compound, symmetry, case, method, remark, result
IrMoTi₃(001) surface, #63, 8.8 Å film, HSE06 hybrid DFT, doubtful: it includes the strain energy of another functional's geometry, surface energy 2.42 J/m²
alpha-cristobalite GeO₂, #92, "neutral interstitial H (Hᵢ), 24-atom cell, O-rich", revTPSS, doubtful: it includes the strain energy of another functional's geometry, formation energy 1.74 eV
In₂GeSiO₇, #8, "neutral Si-on-Ge antisite defect (Si_{Ge}), 44-atom cell, from the pure elements", PET-OMat-S (machine-learned potential), -, formation energy -3.42 eV
Cu₄CsSe₃, #123, "neutral Cu vacancy (V_{Cu}), 32-atom cell", HSE06 hybrid DFT, -, density of states within about 0.4 eV of the Fermi level 0.383 states/eV per atom
La₂Si₂O₇(110) surface, #12, 17.0 Å film, HSE06 hybrid DFT, -, surface energy 0.83 J/m²
TcUC₂(001) surface, #62, 5.5 Å film, HSEsol, doubtful: it includes the strain energy of another functional's geometry, surface energy 3.12 J/m²
SnRh₆Mg₅(010) surface, #65, 6.6 Å film, MACE-MPA-0 (machine-learned potential), -, surface energy 1.49 J/m²
Zn₄Zr₅Mg, #123, -, r2SCAN meta-GGA, -, formation energy -0.24 eV per atom